crystal, symmetry, system, method, remark, calculated band gap [eV], experiment
GeCO4, I-4, -, optB86b-vdW, -, 4.47, -
SbNO2F6, Cmmm, 8 GPa, HSE06+D3, -, 6.25, -
RuCuAl3, I4mm, -, DFT-HSE06, -, 0.00, -
LaZr2Al, Cmcm, -, DFT-r2SCAN, -, 0.00, -
InGa3Al2N6, C222, -1% biaxial strain in the (001) plane, DFT (LDA), -, 1.92, -
CsKTeSe, P3m1, in the unit cell of CsRbTeSe, DFT-HSE06, -, 1.57, -
PdSnS4, P2/m, -, r²SCAN+D3(BJ), -, 0.15, -
AuCuFe2O4, P-6m2, -1.2% equibiaxial strain in (0001), PBEsol+DMFT, -, 2.10, -
In2Al6Sb5As3, P3m1, -1.5% equibiaxial strain in (0001), r²SCAN+rVV10, doubtful: the gap is so narrow that the bands may be crossed or inverted, 0.11, -
HfNb3In2, P1, -1% biaxial strain in the (001) plane, DFT-PBEsol, -, 0.00, -
CuNbS3, P21/m, -, HSE06+D3(BJ), doubtful, 0.38, -
ordered HgTe0.5S0.5, P1, +2.4% [100] uniaxial strain, DFT-PBEsol, -, 0.67, -
Ta6W5Al, Immm, -, HISS, -, 0.00, -
Zr3Co4Ge4, Immm, -, DFT-PBEsol, -, 0.00, -
SrO, P6_3/mmc, -, DFT-HSE06, -, 4.51, SrO (Fm-3m): band gap = 6.0 eV
Cu2CdSnSe4, C2, -, DFT-HSE06, -, 0.59, "Cu2CdSnSe4 (stannite, I-42m): band gap = 0.94 eV (direct)"
MoCoGaC, P-3m1, -, DFT-HSE06, -, 0.00, -
PtFe2Ni5, Cmmm, -, DFT (LDA), -, 0.00, -
Ag3Cl5, C2/m, -, vdW-DF2, -, 0.00, -
MoCu3Co2, P-6m2, in the unit cell of MoRu3Co2, DFT (LDA), -, 0.00, -
MgV2S4, Pnnm, -, DFT-HSE06, -, 0.98, -
KNaThCl6, Cm, -, DFT-r2SCAN, -, 5.30, -
Sc3Ga2Al3P8, Cmm2, +0.8% biaxial strain in the (001) plane, TPSS, -, 1.00, -
LaC2, Fm-3m, in the unit cell of LaN2, DFT-HSE06, -, 0.00, "unstrained LaC2 (phase not stated): band gap = 0 eV (a metal, no gap)"